DFT results

crystal  case  functional  remark  result
an O vacancy in amorphous Ga-Zn oxide (Ga:Zn = 1:5)  150-atom sample no. 4  HISS + transition-state theory with r2SCAN prefactors  a learned potential made the glass; not checked against measurements  log10 of the diffusion pre-exponential factor D<sub>0</sub> in cm²/s, charge state +2, 100 to 400 °C -0.6
a-Ga-Zn-O (Ga:Zn = 1:2) containing an H_i defect  sample #5, 156 atoms  DD-PBE0 + transition-state theory with r2SCAN prefactors  a learned potential made the glass; the activation energy is too high, to judge by measurements  log10 of the diffusion pre-exponential factor D<sub>0</sub> in cm²/s, charge state +1, 100 to 400 °C -1.9